Computed values

reaction Al(iPr-amd)Cl2* → AlCl2* + iPr-amd* on Al/Cu-terminated θ-CuAl2(101), iPr-amd: N,N'-diisopropylacetamidinate
functional: rev-vdW-DF2
aluminum-nitrogen distance in the activated complex (bond being broken): 3.06 Å
absolute value of the transition-state imaginary frequency, frozen slab: 67 cm^-1
net Bader charge on the adsorbate in the activated complex: -0.49 e
ZPVE correction to the forward barrier height: -0.02 eV